First-principles data

crystal & symmetry & system & functional & remark & result \\
\hline
Al$_{3}$FeSc$_{4}$(110) surface & P4/mmm, No. 123 & d$_{slab}$ = 4.5 Å & PBEsol & - & E$_{vac}$ − E$_{F}$ 3.17 eV \\
VAg$_{2}$BaS$_{4}$ & I222, No. 23 & - & PET-OMat-S (machine-learned potential) & without LO-TO splitting & highest Γ-point phonon frequency 398 1/cm \\
Zr3S2Se4 & C2/m & - & vdW-DF & doubtful: it includes the strain energy of another functional's geometry & formation energy per atom -1.55 eV atom⁻¹ \\
PdPbCs$_{2}$Cl$_{6}$ & Fm$\bar{3}$m, No. 225 & neutral antisite Pb on the Pd sublattice (PbPd), 40-site supercell & PBEsol & - & density of states within about 0.4 eV of the Fermi energy 0.265 states/eV per atom \\